DFT results

## WMoSe4, sheet
PBE results
lattice constant a: 3.321 Å
lattice constant b: 5.753 Å
height between the outermost atoms: 3.347 Å

## NiSi(110) surface (space group Pmmn, #59), 8.9 Å film
WC results
remark: doubtful: it includes the strain energy of another functional's geometry
surface energy: 1.16 J/m²

## HfZrCu$_{2}$Si$_{4}$ (space group P4mm, #99)
PBE results
lattice constant a: 3.700 Å
lattice constant c: 9.036 Å

## ordered W$_{0.25}$Mo$_{0.75}$(110) surface (space group P4/mmm, #123), 4.5 Å film
PBE results
calculated band gap: 0.00 eV